DFT results

hybrid DFT (HSE06) predicts that Al3GaO6 (Cm) (remark: doubtful: it includes the strain energy of another functional's geometry) has an energy of mixing from Ga2O3 and Al2O3 in the C2/m structure of 13.85 meV/atom.